Computed values

Task: estimate the DFT (PBEsol) result for TiReSn2S8 in #12.
Answer: DOS within ~0.4 eV of E_F 0.468 states/eV per atom, G_H 22.19 GPa, Young's modulus (Voigt–Reuss–Hill average) 55.42 GPa, ν_H 0.249, aggregate compressional wave velocity V_P 3.769 km/s and shear sound speed (polycrystalline) 2.179 km/s

Task: estimate the N12-SX result for HgSiTe in #156.
Answer: DOS within ~0.4 eV of E_F 0.273 states/eV per atom

Q: What does r2SCAN+D3(BJ) give for SbN2Se2 in #12?
A: The DOS within ~0.4 eV of E_F is 0.316 states/eV per atom.

Q: What does vdW-DF2 give for HfZrTa2V4Ge4 in #107?
A: The DOS within ~0.4 eV of E_F is 0.493 states/eV per atom.